PBEsol ΔSCF on r²SCAN+rVV10 geometries predicts that an N atom (in C8H21N2Si; bonded to 2 C and Si) of reacted SiH2(NEt2)2 (split into C8H21N2Si (on N and Si) and H (on Si)) on bare β-Si3N4(0001) (coverage 0.67 per nm²) (remark: its lab check passed, but had no case like this; the surface is metastable, as it has a lower form; other products may be lower) has an E$_B$(N 1s) (adsorbate-free surface E$_{vac}$ = 0, calibrated to one experimental line) of 404.71 eV and a ΔE$_B$(N 1s) relative to the substrate line of 1.90 eV.